Simulation summary

GeBi2Sb2Se7 (space group P3m1) by DFT-LDA (remark: doubtful: it includes the strain energy of another functional's geometry) -> formation energy per atom -0.32 eV per atom
TaAlCo4 (space group F-43m) by GGA-PBEsol -> formation energy per atom -0.29 eV per atom
LaIn3 (space group Pm-3m) by r2SCAN meta-GGA -> formation energy per atom -0.60 eV per atom [lab value: formation enthalpy = -49.94 kcal/mol (AuCu3 type, 298 K, DTA)]
ordered Hf0.5Ti0.5GeO4 (space group C2/m) by GGA-PBEsol -> formation energy per atom -2.55 eV per atom
CuGeO2 (space group P4/nmm) by DFT-LDA -> formation energy per atom -0.84 eV per atom
PtNi3 (space group C2/m), ferromagnetic order by GGA-PBE -> formation energy per atom -0.05 eV per atom
Ag2GeS3 (space group Cc) by SevenNet-0 (machine-learned potential) -> formation energy per atom -0.23 eV per atom [lab value: Ag2GeS3 (Cmc21): formation enthalpy = -198 kJ/mol, or -0.342 eV/atom (298 K, EMF)]
LiZn2O3 (space group C2/c) by GGA-PBEsol -> formation energy per atom -1.37 eV per atom
AgIn (space group P4/mmm), initial space group P4/mmm by GGA-PBEsol -> formation energy per atom 0.00 eV per atom
Nb2FePt3 (space group R-3m) by MACE-MPA-0 (machine-learned potential) (remark: not the ground state) -> formation energy per atom -0.33 eV per atom
Sr2ScNbO6 (space group P4/mmm) by GGA-PBEsol -> formation energy per atom -3.16 eV per atom
MnGa2SiO6 (space group P-6m2) by GGA-PBEsol -> formation energy per atom -1.83 eV per atom
NbVZn6 (space group P4/mmm) by GGA-PBE -> formation energy per atom -0.10 eV per atom
Ge2SnN4 (space group R3m) by PET-OMat-S (machine-learned potential) -> formation energy per atom 0.11 eV per atom
BiCrVO6 (space group P42nm) by PBE+U -> formation energy per atom -2.00 eV per atom
PbSnF4 (space group R-3m) by SevenNet-l3i5 (machine-learned potential) -> formation energy per atom -2.35 eV per atom